| Crystal | Symmetry | Theory | Interband ε2 (0.5 eV) | Interband ε2 (0.75 eV) | Interband ε2 (1 eV) | Interband ε2 (1.25 eV) | Interband ε2 (1.5 eV) | Interband ε2 (2 eV) |
|---|---|---|---|---|---|---|---|---|
| Ir4Sn3Si | Pm | DFT-r2SCAN | 33 | 18 | 20 | 23 | 22 | 16 |